DFT results

| Compound | Symmetry | System | Functional | Remark | Result | measured |
|---|---|---|---|---|---|---|
| monoclinic IrBiP | P2₁/c | - | HSE06 | - | calculated E_g (direct) 0.616 eV; hole conductivity effective mass (directional harmonic mean) 0.339 m0 | - |
| (111)-oriented antifluorite Mg₂Ge surface | Fm-3m | 11.0 Å slab | HSE06@PBE | - | calculated E_g (direct) 1.350 eV | bulk Mg2Ge (antifluorite, Fm-3m): smallest direct gap 1.64 eV (E0 transition at k = 0, tentative assignment, electroreflectance) |
| (100)-oriented tetragonal AcZnAsO surface | P4/nmm | 6.2 Å slab | HSE06 | - | calculated E_g (direct) 1.310 eV | - |
| Cs2TlSb | Imm2 | (100) surface, 13.8 Å film | HLE16 | - | calculated E_g (direct) 0.812 eV | - |
| (100)-oriented tetragonal Si₇C surface | I-42m | 5.2 Å slab | HISS | - | calculated E_g (direct) 0.664 eV | - |
| (11-20)-oriented hexagonal BaPtTe surface | P6₃/mmc | 4.6 Å slab | HSE12 | - | calculated E_g (direct) 0.866 eV | - |
| rhombohedral Ca₂HgI₄ | R-3m | free-standing 2D crystal, number of layers: 1 | r²SCAN | - | calculated E_g (direct) 3.659 eV | - |
| (110)-oriented tetragonal MgBeSe₂ surface | I-42d | 10.0 Å slab | r²SCAN | - | calculated E_g (direct) 3.422 eV | - |
| (010)-oriented monoclinic Zr₂NiS₄ surface | Cm | 7.3 Å slab | HSE06 | - | calculated E_g (direct) 1.393 eV | - |
| (100)-oriented tetragonal Be₂SnSiP₄ surface | I-4 | 10.5 Å slab | HISS | - | calculated E_g (direct) 0.654 eV | - |
| monoclinic MgSiPAs | Cc | - | HISS | - | calculated E_g (direct) 2.138 eV; hole conductivity effective mass (directional harmonic mean) 0.321 m0 | - |
| Ca₂CdO₃ | - | film with its surfaces parallel to the (001) planes, parent-cubic {110} orientation, thickness of about 10 Å, with replacement of the outermost calcium by magnesium | r²SCAN | - | calculated E_g (direct) 1.529 eV | - |
| HgSe | Pmmn | (001) surface, 6.4 Å film | HSE06 | - | calculated E_g (direct) 1.158 eV | bulk HgSe (F-43m): band gap 0.0 eV (zero-gap material) |
| GaAl3P2Sb2 | Cm | (010) surface, 8.2 Å film | HISS | - | calculated E_g (direct) 2.103 eV | - |
| KLiO | Cmce | (110) surface, 12.8 Å film | r²SCAN | - | calculated E_g (direct) 2.063 eV | - |
| (100)-oriented triclinic CsSnSe₃ surface | P-1 | 17.7 Å slab | HSE06 | - | calculated E_g (direct) 2.127 eV | - |
| monoclinic ZnPSeS₂ | C2/m | free-standing 2D crystal, number of layers: 1 | GW (G0W0 from r2SCAN) | - | calculated E_g (direct) 4.225 eV | - |
| (110)-oriented tetragonal MgZrNi₂Bi₂ surface | I-42d | 4.4 Å slab | HSE06 | - | calculated E_g (direct) 0.730 eV | - |
| monoclinic SnZrBr₆ | C2/m | free-standing 2D crystal, number of layers: 1 | MGGAC | - | calculated E_g (direct) 2.200 eV | - |
| (010)-oriented monoclinic Ga₅P₃As₂ surface | Cm | 5.9 Å slab | HSE06 | doubtful: two programs disagree under PBEsol | calculated E_g (direct) 1.467 eV | GaP0.6As0.4 (alloy, F-43m): smallest direct gap 2.16 eV (polycrystal, 1e+17 carriers per cm³, 300 K, electroreflectance) |
| (001)-oriented orthorhombic Ba₂CaS₃ surface | Immm | 13.0 Å slab | sX-LDA | - | calculated E_g (direct) 2.630 eV | - |
| trigonal CeH₂P₂O₆ | P-3m1 | free-standing 2D crystal, 3L | HISS | - | calculated E_g (direct) 4.030 eV | - |
| (010)-oriented monoclinic MgSnPAs surface | Cc | 12.7 Å slab | PBEsol | - | calculated E_g (direct) 1.147 eV | - |
| cubic FrTlCl₃ | Fm-3m | - | HSE06 | - | calculated E_g (direct) 2.680 eV; hole conductivity effective mass (directional harmonic mean) 0.578 m0 | - |